Calculated properties

Compound & Space group & Case & Method & Nearest-neighbour Ti–B distance, charge state -2 [angstrom] \\
\hline
boron carbide & No. 8 & interstitial titanium (Ti$_{\mathrm{i}}$) & DD-RSH-CAM & 2.02 \\